Calculated properties

HSE06 predicts that the silver tantalum tungsten oxide AgTaWO6 in Ima2 has a computed band-gap energy of 3.83 eV.
r2SCAN gives Li3Pd3Be2 intermetallic in P-62m a ρ of 5.95 g cm⁻³, a decomposition energy (negative if stable) of -8 meV atom⁻¹, a cohesion energy of 3.53 eV per atom and a D(E_F) of 0.23 per eV per atom.
r2SCAN+rVV10 predicts that neutral V_Zn in ZnAlAsS in R3m (under zinc-rich conditions) has an E_form of 3.28 eV.
rev-vdW-DF2 gives the tin selenide SnSe3 in Cmcm a ρ of 6.04 g cm⁻³, a decomposition energy (negative if stable) of 92 meV atom⁻¹ and a D(E_F) of 0.54 per eV per atom.
r2SCAN gives an AgBO2(110) slab in Cc a surface energy per unit area of 0.39 J/m^2.
DD-RSH-CAM, as a correction to r2SCAN gives the (11-20) surface of Mg4HgS5 in R3m an EA (DD-RSH-CAM) of 3.52 eV and a DD-RSH-CAM ionization potential of the most stable surface of 6.69 eV.
r2SCAN+rVV10, against HSE06's band edges predicts that Pd_i in Ag2MgGeSe4 in I-4 has a donor transition level below the conduction band minimum of 1.36 eV and a deepest defect transition level, from the nearer of the VBM and CBM of 0.22 eV.
r2SCAN+U predicts that Sr4Mg4ZnCo3(PO4)8 in P1 has a formation energy from the elements of -2.76 eV per atom.
HSE06 gives La2O2Te in I4/mmm a computed minimum direct band gap of 3.06 eV.
r2SCAN gives the palladium lead selenide Pd5PbSe2 in I4/mmm a formation energy from the elements of -0.32 eV per atom.
r2SCAN+rVV10 predicts that Ga2TeS2 in I41md has a computed band-gap energy of 2.44 eV.
r2SCAN+rVV10 predicts that the (101) facet of lithium copper gallium sulfide LiCuGa2S4 in I-4 has a surface energy per unit area of 0.71 J/m^2.
r2SCAN predicts that CaZnSi2As4 in I-4 has a formation energy from the elements of -0.36 eV per atom.
r2SCAN predicts that ordered Mg0.2Zn0.8S in I-4 has a computed minimum direct band gap of 2.96 eV.
r2SCAN+rVV10 predicts that the rubidium copper telluride RbCuTe3 in P21/c has a shear elastic modulus of 6 GPa and a Young's modulus of 17 GPa.
r2SCAN, harmonic gives L12-ordered CoNi3 a frequency of the lowest-lying optic mode at the Brillouin-zone centre (r²SCAN, imaginary taken as negative) of 208 cm^-1, a r2SCAN maximum zone-center phonon frequency without the nonanalytic correction of 287 cm^-1, a r2SCAN frequency of the softest cell-doubling mode (imaginary shown as negative) of 150 cm^-1, a softest unstable phonon frequency calculated with the r2SCAN functional (negative, or 0 if there is none) of 0 cm^-1, a maximum phonon energy ħω_max (r²SCAN) of 297 cm^-1 and a r2SCAN phonon frequency averaged over all modes of 204 cm^-1.
r2SCAN+rVV10 gives the (10-10) facet of titanium copper antimonide Ti5CuSb3 in P63/mcm a work function Φ of 4.39 eV.
r2SCAN predicts that O_i in Ti2AlN MAX phase has a binding energy of a single interstitial O atom of 3.75 eV, a ΔV_rel(O_i) of 3.1 Å³ and an O-induced change in net cell magnetic moment (one atom added) of 0.00 Bohr magnetons.
G0W0 with spin-orbit coupling predicts that Zn2BeO3 in Cmc21 has a computed band-gap energy of 4.67 eV.
r2SCANh predicts that the yttrium zinc scandium nitride Y8ZnSc18N27 in P3m1 has a formation energy from the elements of -1.98 eV per atom.
HSE06+D3 predicts that In2SbAs in I-42d has a formation energy from the elements of -0.20 eV per atom.
HSE06+D3 gives Ag2HgSnTe3S in Cm a computed minimum direct band gap of 0.62 eV, a computed band gap in the presence of spin-orbit coupling of 0.46 eV, a ρ of 6.66 g cm⁻³ and a decomposition energy (negative if stable) of 67 meV atom⁻¹.
r2SCAN+rVV10 predicts that the copper beryllium tin telluride Cu2BeSnTe4 in Pc has a volume per atom of 26.6 Å3/atom.
r2SCAN+U gives the nickel vanadium oxide Ni2V2O7 in P21/c an interstitial lithium storage capacity of 79 mAh/g.